At the r2SCAN+rVV10 level, polar Pca2₁ HfO2 with cation-site Gd and anion-site F fractions of 12.5% and 6.25% respectively (stress-free, one SQS (Hf28Gd4O60F4), homogeneous switching, polar layers become spacers and spacers become polar) shows a mean displacement of the anion sublattice relative to the cation sublattice of 0.556 Å and a mean effective charge of an anion over its switching displacement of -1.88 e.

At the RPBE on r2SCAN geometries level, the point defect Sc_{Zr} in ZrB2 (P6/mmm) (remark: not checked against measurements; may not be converged with the cell's size) shows a dissolution energy of Sc with elemental bulk Sc and Zr as reference states of 0.15 eV.

At the r2SCAN level, the O_{N}-Ge_{Si} complex in beta-Si3N4 (ground-state configuration in each charge state) (remark: not checked against measurements) shows a charge-state +1 relaxation volume, Fermi level pinned to the valence band edge of 2.9 Å^3, a relaxation volume ΔV_rel of the +1 charge state, Fermi energy at the conduction band edge of 5.2 Å^3, a dE_f/dε_∥ ((001) biaxial strain, tension positive, charge state +1, EF = E_VBM) of -69 meV/%, a dE_f/dε for uniaxial stress ∥ [100] (ε > 0 in tension, q = +1, EF = E_VBM, min. over orientations) of -28 meV/% and a formation energy change per unit tensile strain under [100] uniaxial stress, highest value over orientations, q = +1, EF at the valence band maximum of -10 meV/%.

At the RPBE ΔSCF on r2SCAN+rVV10 geometries level, an N atom (in C2H6N; bonded to 2 C, and to Si of the surface) of reacted Ta(NMe2)5 (split into C8H24N4Ta (on Co and Si) and C2H6N (on Si)) on uncovered (111) face of CoSi2 with a terminal silicon–cobalt–silicon trilayer (adsorbed at an areal density of 0.91/nm²) (remark: not checked against measurements; other products may be lower) shows a core-level N 1s binding-energy shift (relative to N bonded to 2 C and Ta in gaseous Ta(NMe2)5, a mean over 5 such atoms, after adding the adsorbate-free surface's work function) of 0.26 eV.

At the harmonic transition-state theory on optB88-vdW//rev-vdW-DF2 level, the surface reaction Al(Me-amd)I2* ⟶ AlI2* + Me-amd* on an Al-terminated Ni2Al3(10-11) slab (Me-amd: N,N'-dimethylacetamidinate) (remark: the same calculation in rev-vdW-DF2 missed its lab check on barriers; an adsorbate has partly split; only an estimate, as no saddle converged) shows a log10 of the forward rate constant in s⁻¹ at 200 °C of 1.6, a log10 of the forward rate constant in s⁻¹ at 300 °C of 3.8 and a log10 of the forward rate constant in s⁻¹ at 400 °C of 5.3.

At the HSE06 level, the N_{O}-Mg_{Si} complex in alpha-quartz SiO2 (ground-state configuration in each charge state) (remark: depends on the cell's size; not checked against measurements) shows a charge-state +1 relaxation volume, Fermi level pinned to the valence band edge of -17.9 Å^3 and a relaxation volume ΔV_rel of the +1 charge state, Fermi energy at the conduction band edge of -1.1 Å^3.

At the HSE06-D3(BJ)//r2SCAN+rVV10 level, the reaction Hf(NMe2)* + F* + Ga(NMe2)3(g) → Hf(NMe2)2* + GaF(NMe2)2(g) at a top Hf atom (originally bonded to 6 F; already out on the surface, 6.3 Å from its lattice site) on fluorinated monoclinic HfO2(-111), with 18.3 F per nm² (in a rebuilt form of the surface, 1.31 nm² cell) (remark: not checked against measurements; includes a rearrangement of the surface; the surface has many rebuilt forms, and lower ones may exist; the surface is metastable, as it has a lower form) shows a ΔE of ligand uptake of 0.25 eV.

According to LAK on r2SCAN geometries, an In atom (bonded to 5 O; to 6 O without the defect; 3.80 Å from the defect) at interstitial H (charge -1; as a hydroxyl; nearest metals In at 2.3 Å, In at 2.5 Å, Zn at 2.5 Å, Zn at 2.6 Å and Zn at 2.7 Å) in amorphous indium gallium zinc oxide with an atomic ratio of In:Ga:Zn = 2:1:3 (remark: such values missed their lab check, which had only other elements; a learned potential made the glass; metals trap two of the electrons, and in HSE06 such forms are almost never as stable as charge +1) has a ¹¹⁵In quadrupolar coupling constant C_Q of 138 MHz.

According to LAK on r2SCAN geometries, an O atom (bonded to 3 Ga; 3.00 Å from the defect) at interstitial H (charge -1; as a hydroxyl; nearest metals Ga at 2.6 Å, In at 2.7 Å, Ga at 2.8 Å, Ga at 2.9 Å and Ga at 3.2 Å) in amorphous In-Ga oxide (In:Ga = 1:5) (remark: such values missed their lab check; a learned potential made the glass; metals trap two of the electrons, and in HSE06 such forms are almost never as stable as charge +1; includes a lasting rearrangement of the glass) has a ¹⁷O quadrupolar coupling constant C_Q of 4.44 MHz.

According to HSE06, the H interstitial near the interfaces of a HfO2/SiO2/Si(001) gate stack (1.3 Å into the amorphous HfO2 from interface 3, the second interface of SiO2 with HfO2, bonded to 1 O at charge +1, bonded to 2 Hf at charge -1, Fermi level at the VBM of Si, against H2 molecules) (remark: one site in one model; includes a wider rearrangement of the stack; not converged with the cell's size; not checked against measurements) has an E_f (q = -1) of 0.50 eV.

According to RPBE, Al diffusion along the Σ11 (113)[1-10] symmetric tilt grain boundary in fcc Ir (remark: the same calculation in r2SCAN missed its lab check) has an energy change on segregation from the lowest-energy site in bulk Ir (negative if energetically favourable) of -0.20 eV.

According to r2SCAN with HSE06 band edges, the point defect Nb_{Al} in AlInP2 (P-4m2) (at the chemical-potential limit giving the lowest formation energy, Δμ(Nb) = -1.45 eV, Δμ(Al) = -0.74 eV (elemental references)) (remark: the defect may not keep this charge in a larger cell; not checked against measurements) has a charge-state -2 formation energy (EF at the VB maximum) of 7.51 eV.

At the r2SCAN with half a core hole level, an O atom (neighbours Ga at 1.89 Å (which has 4 O), Ga at 1.93 Å (4 O), Ga at 2.07 Å (4 O); 3.15 Å from the defect) at an O vacancy (charge +2; the missing O was bonded to 2 Ga and 2 Zn; nearest metals Ga at 2.2 Å, Ga at 2.4 Å, Zn at 2.5 Å, Zn at 2.8 Å and Ga at 3.4 Å) in a-Ga-Zn-O (cation ratio Ga:Zn = 5:1) (broadened by 1 eV, energy scale aligned to the experimental peak of ZnO) (remark: such values missed their lab check; a learned potential made the glass) shows a rising-edge energy at 0.25 Mb in the O K-edge absorption spectrum of 532.39 eV, a center of gravity of the O K-edge absorption from 528 to 548 eV of 538.61 eV, an O K-edge XAS peak position (1st of 2 peaks) of 534.8 eV and an energy position of oxygen K-edge XANES peak 2 of 2 of 538.7 eV.

At the r2SCAN+rVV10//rev-vdW-DF2 level, Rh(CH2CHCH2)(CO)2* → Rh(CO)2* + CH2CHCH2* on NH/Rh(111) (NH precoverage = 6.0 nm⁻²) (slab area 1.01 × 10⁻¹⁴ cm² per cell) (remark: the same calculation in rev-vdW-DF2 missed its lab check on clean surfaces' barriers; the layer rearranges into a higher form than its reference, and a lower one may exist; the barrier may be too high, as the path starts above the reactants' lowest state; DFT didn't follow the whole path; the slab's lower magnetic state isn't used) shows a forward barrier Ea,fwd, referenced to the adsorbed reactant of 1.23 eV.

According to r2SCAN, interstitial Ga at the Lomer edge dislocation in Si (Fd-3m) (Burgers vector 1/2⟨110⟩, line along ⟨110⟩, glide plane (001), core structure: 5/7 ring, one defect per 15.4 Å of line) (remark: this method missed its lab check; the crystal between the cell's cores is strongly sheared) has a defect–dislocation interaction energy, attraction counted as positive, Fermi energy 0.21 eV above the valence band edge of 1.37 eV and a defect–dislocation interaction energy, attraction counted as positive, Fermi energy 0.54 eV above the valence band edge of 1.55 eV.

According to r2SCAN+rVV10 with spin–orbit coupling, an adatom of Pt on free-standing monolayer GaS (remark: such values missed their lab check) has a (+1/0) donor level above the valence band of -0.03 eV, a donor ionization energy (+1/0) of 2.83 eV, a (+1/0) charge transition level relative to the vacuum level of -6.52 eV, an acceptor ionization energy (0/-1) of 2.36 eV, a (0/-1) acceptor level below the conduction band of 0.45 eV and a (0/-1) charge transition level relative to the vacuum level of -4.14 eV.